- gaseous Zr(NMe2)2(OH), name: bis(dimethylamido)(hydroxo)zirconium: binary-encounter-Bethe (BEB) theory on Hartree-Fock orbitals with an ωB97M-V threshold (remark: not checked against measurements; Hartree-Fock's electronic state may differ from DFT's) peak electron-impact total ionization cross section (TICS) 22.2 Å², electron impact energy at maximum σ_ion 76 eV
- gaseous InMeF2, name: difluoro(methyl)indium: binary-encounter-Bethe (BEB) theory on Hartree-Fock orbitals with an ωB97M-V threshold (remark: not checked against measurements) peak electron-impact total ionization cross section (TICS) 8.08 Å², electron impact energy at maximum σ_ion 104 eV
- gaseous PtBr(CO)2, name: bromodicarbonylplatinum: binary-encounter-Bethe (BEB) theory on Hartree-Fock orbitals with an ωB97M-V threshold (remark: not checked against measurements; Hartree-Fock's electronic state may differ from DFT's) peak electron-impact total ionization cross section (TICS) 14.0 Å², electron impact energy at maximum σ_ion 80 eV
- gaseous n-C3F7OCF=CF2, name: perfluoro(propyl vinyl ether): binary-encounter-Bethe (BEB) theory on Hartree-Fock orbitals with an ωB97M-V threshold peak electron-impact total ionization cross section (TICS) 16.6 Å²
- gaseous Mo(iPrCp)H, name: hydrido(isopropylcyclopentadienyl)molybdenum: binary-encounter-Bethe (BEB) theory on Hartree-Fock orbitals with an ωB97M-V threshold (remark: not checked against measurements; Hartree-Fock's electronic state may differ from DFT's; a ground state's spin is unsure) peak electron-impact total ionization cross section (TICS) 24.2 Å², electron impact energy at maximum σ_ion 72 eV
- gaseous AlEt3, name: triethylaluminium: binary-encounter-Bethe (BEB) theory on Hartree-Fock orbitals with an ωB97M-V threshold (remark: not checked against measurements) peak electron-impact total ionization cross section (TICS) 20.5 Å², electron impact energy at maximum σ_ion 70 eV
- gaseous FeH, name: iron monohydride: binary-encounter-Bethe (BEB) theory on Hartree-Fock orbitals with an ωB97M-V threshold (remark: not checked against measurements; Hartree-Fock's electronic state may differ from DFT's) peak electron-impact total ionization cross section (TICS) 4.33 Å², electron impact energy at maximum σ_ion 56 eV
- gaseous WF5(NCO), name: pentafluoro(isocyanato)tungsten: binary-encounter-Bethe (BEB) theory on Hartree-Fock orbitals with an ωB97M-V threshold (remark: not checked against measurements; Hartree-Fock's electronic state may differ from DFT's) peak electron-impact total ionization cross section (TICS) 11.4 Å², electron impact energy at maximum σ_ion 118 eV
- gaseous Pd(O2CH), name: (formato)palladium: binary-encounter-Bethe (BEB) theory on Hartree-Fock orbitals with an ωB97M-V threshold (remark: not checked against measurements; Hartree-Fock's electronic state may differ from DFT's) peak electron-impact total ionization cross section (TICS) 9.92 Å², electron impact energy at maximum σ_ion 92 eV
- gaseous dmae, name: 2-dimethylaminoethoxyl radical: binary-encounter-Bethe (BEB) theory on Hartree-Fock orbitals with an ωB97M-V threshold peak electron-impact total ionization cross section (TICS) 13.6 Å²
- gaseous CF3CF2CH3, name: 1,1,1,2,2-pentafluoropropane: binary-encounter-Bethe (BEB) theory on Hartree-Fock orbitals with an ωB97M-V threshold (remark: its ionization threshold is unsure) peak electron-impact total ionization cross section (TICS) 9.76 Å²
- gaseous SiF2(NEt2), name: (diethylamido)difluorosilicon: binary-encounter-Bethe (BEB) theory on Hartree-Fock orbitals with an ωB97M-V threshold (remark: not checked against measurements) peak electron-impact total ionization cross section (TICS) 16.3 Å², electron impact energy at maximum σ_ion 84 eV
- gaseous ZrCp(NMe2), name: (cyclopentadienyl)(dimethylamido)zirconium: binary-encounter-Bethe (BEB) theory on Hartree-Fock orbitals with an ωB97M-V threshold (remark: not checked against measurements; Hartree-Fock's electronic state may differ from DFT's) peak electron-impact total ionization cross section (TICS) 24.4 Å², electron impact energy at maximum σ_ion 70 eV
- gaseous Ta(OH), name: hydroxotantalum: binary-encounter-Bethe (BEB) theory on Hartree-Fock orbitals with an ωB97M-V threshold (remark: not checked against measurements; Hartree-Fock's electronic state may differ from DFT's) peak electron-impact total ionization cross section (TICS) 7.76 Å², electron impact energy at maximum σ_ion 60 eV
- gaseous Ru(chd)(CO)2, name: dicarbonyl(1,3-cyclohexadiene)ruthenium: binary-encounter-Bethe (BEB) theory on Hartree-Fock orbitals with an ωB97M-V threshold (remark: not checked against measurements; Hartree-Fock's electronic state may differ from DFT's) peak electron-impact total ionization cross section (TICS) 24.0 Å², electron impact energy at maximum σ_ion 80 eV
- gaseous GaCl2(OH), name: dichloro(hydroxo)gallium: binary-encounter-Bethe (BEB) theory on Hartree-Fock orbitals with an ωB97M-V threshold (remark: not checked against measurements) peak electron-impact total ionization cross section (TICS) 9.95 Å², electron impact energy at maximum σ_ion 80 eV